Calculated properties

Compound	Symmetry	System	Functional	Remark	Result	lab value
Al3 Cu1 La2 Zn4	P-4m2, No. 115	-	optB88-vdW	-	DOS near EF (about ±0.4 eV) 0.483 states/eV per atom	-
La1 Pd1	P21/m, No. 11	-	GGA-PBEsol	-	DOS near EF (about ±0.4 eV) 0.767 states/eV per atom; VRH shear modulus G 20.58 GPa; E_Hill 56.57 GPa; Poisson's ratio νH in the Hill approximation 0.374; polycrystalline longitudinal elastic wave velocity vl 3.513 km s⁻¹; polycrystalline shear wave velocity 1.575 km s⁻¹	-
O6 Sr2 Ta1 Ti1	Fm-3m, No. 225	neutral vacancy on the oxygen sublattice, 30-atom simulation cell	GGA-PBEsol	-	DOS near EF (about ±0.4 eV) 0.283 states/eV per atom	-
Cu9 Ge1 Zn2	P4/mmm, No. 123	neutral vacancy on the germanium sublattice, 48-atom simulation cell	r²SCAN+SOC	-	DOS near EF (about ±0.4 eV) 0.288 states/eV per atom	-
C2 Ga1 V3	P63/mmc, No. 194	tin-on-gallium substitution, substitution level 1/8	GGA-PBEsol	-	DOS near EF (about ±0.4 eV) 0.560 states/eV per atom	-
AgCu3Al6	P3m1	Zn substituting for Cu (site 1 of 3), 1 in 12	GGA-PBEsol	-	DOS near EF (about ±0.4 eV) 0.298 states/eV per atom	-
MgZr3Pt2PdIn2	Cm	neutral In-on-Zr antisite (13-fold site), 27-atom cell	r²SCAN+SOC	-	DOS near EF (about ±0.4 eV) 0.464 states/eV per atom	-
Al1 Ru6 Zr5	Immm, No. 71	neutral vacancy on the zirconium sublattice (site 1 of 3), 24-atom simulation cell	HSE	-	DOS near EF (about ±0.4 eV) 0.384 states/eV per atom	-
Al1 Mg1 Pt2	P4/mmm, No. 123	neutral antisite platinum on the aluminum sublattice, 32-atom simulation cell	GGA-PBEsol	-	DOS near EF (about ±0.4 eV) 0.262 states/eV per atom	-
Al4 Pt1 Rh3	Im-3m, No. 229	-	HSE	-	DOS near EF (about ±0.4 eV) 0.334 states/eV per atom	-
Al1 Ni2 O4	I41/amd, No. 141	silicon-on-aluminum substitution, substitution level 1/4	BLYP	-	DOS near EF (about ±0.4 eV) 0.557 states/eV per atom; spin polarization near the Fermi level 46.78 %; net spin magnetisation per cell 13.22 Bohr magnetons; highest spin magnetic moment among all atomic sites 1.343 Bohr magnetons	-
Fe5 Ge3	Im-3m, No. 229	-	r²SCAN	-	DOS near EF (about ±0.4 eV) 0.820 states/eV per atom; spin polarization near the Fermi level -51.42 %; highest spin magnetic moment among all atomic sites 2.814 Bohr magnetons	Fe5 Ge3 (B8_2, P63/mmc): ordered moment = 1.9 μB (for Fe, 0 K, 2d site)
Pt4 S3 Se3 Te2	P1, No. 1	bismuth-on-tellurium substitution (site 1 of 2), substitution level 1/4	HSE06+D3(BJ)	-	DOS near EF (about ±0.4 eV) 0.210 states/eV per atom	-
Nb2GaC MAX phase	P63/mmc	Al substituting for Ga, 1 in 8	vdW-DF-cx	-	DOS near EF (about ±0.4 eV) 0.404 states/eV per atom	-
Co4 Nb1 Ni1	F-43m, No. 216	-	HISS	-	DOS near EF (about ±0.4 eV) 0.265 states/eV per atom; spin polarization near the Fermi level 12.17 %; highest spin magnetic moment among all atomic sites 1.915 Bohr magnetons	-
Pt1 Si4 Ti1 Zr2	Pm, No. 6	neutral vacancy on the platinum sublattice, 32-atom simulation cell	GGA-PBEsol	-	DOS near EF (about ±0.4 eV) 0.511 states/eV per atom	-
Fe1 Ge2 Ru1 Sr1	I-4m2, No. 119	gallium-on-germanium substitution, 25% Ga substitution	rMS-RPBEl	-	DOS near EF (about ±0.4 eV) 0.506 states/eV per atom; spin polarization near the Fermi level -21.54 %; net spin magnetisation per cell 4.305 Bohr magnetons; highest spin magnetic moment among all atomic sites 2.319 Bohr magnetons	-
Ga3 Zr5	P63/mcm, No. 193	vanadium-on-zirconium substitution (8-fold site), substitution level 1/20	HSE	-	DOS near EF (about ±0.4 eV) 0.662 states/eV per atom	-
Ni2 P2 Sc1	P-3m1, No. 164	-	AM05	-	DOS near EF (about ±0.4 eV) 0.713 states/eV per atom	-
Al3 Hf3 Pd2	P-62m, No. 189	-	HSE12s	-	DOS near EF (about ±0.4 eV) 0.449 states/eV per atom	-
Au1 Bi2 Cu3 Sn2	P3m1, No. 156	-	SOGGA	-	DOS near EF (about ±0.4 eV) 0.410 states/eV per atom	-
Cu3 Ta1 Zn2	P4/mmm, No. 123	-	vdW-DF-cx	-	DOS near EF (about ±0.4 eV) 0.416 states/eV per atom	-
As1 Ga1 Pt5	P4/mmm, No. 123	-	LDA (VWN)	-	DOS near EF (about ±0.4 eV) 0.243 states/eV per atom	-
Ga4 Zr5	P63/mcm, No. 193	-	r²SCAN	-	DOS near EF (about ±0.4 eV) 0.842 states/eV per atom	-
Ag9 Cu3 Sn4	Pm, No. 6	-	OFR2	doubtful: the k-mesh, or the interpolation on it, may be too coarse	DOS near EF (about ±0.4 eV) 0.292 states/eV per atom	-
S8 Sc6 Zr1	Fm-3m, No. 225	neutral nitrogen interstitial, 30-atom simulation cell	r²SCAN+SOC	-	DOS near EF (about ±0.4 eV) 0.420 states/eV per atom	-
Ga3 Ir2 Ti3	P-62m, No. 189	neutral antisite titanium on the iridium sublattice, 24-atom simulation cell	r²SCAN	-	DOS near EF (about ±0.4 eV) 0.641 states/eV per atom	-
Al3 Y4 Zn1	P4/mmm, No. 123	-	DFT-LDA	-	DOS near EF (about ±0.4 eV) 0.512 states/eV per atom	-
Ag2 Ga9 Mg3	Immm, No. 71	lithium-on-silver substitution, 25% Li substitution	SG4	-	DOS near EF (about ±0.4 eV) 0.293 states/eV per atom	-
Co2 Fe3 Ni7	Pm, No. 6	silver-on-nickel substitution (site 3 of 4), substitution level 1/14	HSE	-	DOS near EF (about ±0.4 eV) 0.222 states/eV per atom; spin polarization near the Fermi level -13.26 %; net spin magnetisation per cell 36.19 Bohr magnetons; highest spin magnetic moment among all atomic sites 3.402 Bohr magnetons	-
C3 Hf2 Mo2 Si1	P3m1, No. 156	iron-on-molybdenum substitution (site 3 of 4), 25% Fe substitution	GGA-PBEsol	-	DOS near EF (about ±0.4 eV) 0.397 states/eV per atom	-
La3 Ru2	R-3c, No. 167	neutral argon interstitial, 30-atom simulation cell	GGA-PBEsol	-	DOS near EF (about ±0.4 eV) 0.649 states/eV per atom	-